Computed values

We ran MACE-MPA-0 (machine-learned potential) on Pt2AgCuAl6 [P3m1] and found that its E_f is -0.52 eV atom⁻¹.
When TlLa2NaSe3S [C2/m, monoclinic] (C2/m order with 50% unlike pairs) is calculated with DFT-r2SCAN, the E_f is -1.85 eV atom⁻¹.